Calculated properties

Formula; System; Theory; Remark; O K-edge onset energy (σ = 0.25 Mb) [eV]; Normalized first moment of the O K-edge XAS spectrum over 528–548 eV [eV]; 1st peak energy in O K-XANES (of 3 peaks) [eV]; O K-edge absorption peak energy (2nd of 3 peaks) [eV]; O K-edge absorption peak energy (3rd of 3 peaks) [eV]
amorphous In-Ga-Zn-O (In:Ga:Zn = 1:3:2); "O atom (neighbours Ga at 1.84 Å (which has 4 O), Zn at 1.90 Å (4 O), Zn at 1.91 Å (4 O); 3.25 Å from the defect) at an O vacancy (charge 0; the missing O was bonded to 2 In and 1 Ga; nearest metals In at 1.3 Å, In at 1.8 Å, Ga at 2.9 Å, Zn at 3.3 Å and Zn at 3.5 Å), 1 eV broadening, energy scale calibrated to ZnO's measured peak"; r²SCAN with a full core hole; "such values missed their lab check; a learned potential made the glass"; 532.67; 538.82; 535.1; 537.9; 543.6